Computed values

Hg2CdSeS2 (space group Cmc21) was studied in r2SCAN+rVV10, where its net magnetization equals 0.00 μB per atom.
LiScP (space group P-62m) was studied in DFT-r2SCAN, where its net magnetization equals 0.27 μB per atom.
Cr3Co7Ga6 (space group P-4m2) was studied in DFT-r2SCAN, where its net magnetization equals 0.28 μB per atom.
Within r2SCAN+U, cubic Sc2O3 is found to have a net magnetization of 0.00 μB per atom.